Formula	System	Method	Remark	Barrier along the proposed path, relative to the gas-phase reactant [eV]
MoBr4* → MoBr3* + Br* on the Si-terminated Mo3Si(110) surface with 7.4 CH3/nm² preadsorbed	cell cross-section 1.35 nm^2	r²SCAN+rVV10//rev-vdW-DF2	the same calculation in rev-vdW-DF2 missed its lab check on clean surfaces' barriers; the layer has a lower arrangement that the search missed; the barrier may be far too high, as the top wasn't joined to the reactant; any barrier to entering the layer is left out; no saddle, as the path falls straight to the products	0.19